crystal & space group & method & mean atomic volume [Å3/atom] \\
\hline
Pd$_2$Cu$_3$Ag$_2$ & Cm & EAM (force field) & 14.4 \\
Zr$_2$C (dizirconium carbide) & P-3m1 & DFT-PBEsol & 16.9 \\